Simulation summary

B2 IrAl (Pm-3m), +2.25% isotropic strain within the (110) plane by DFT (r2SCAN) => density of electronic states g(E) within roughly 0.2 eV on either side of the Fermi level 0.301 states/eV per atom, avg. Fermi velocity vF 3.587 10⁵ m/s, E(ε) − E(0) 17.79 meV/atom, average in-plane normal stress (+ tensile, − compressive) 8.903 GPa